Calculated properties

SrNiGe (P63/mmc, no. 194) | r2SCAN meta-GGA | computed band gap Eg 0.0 eV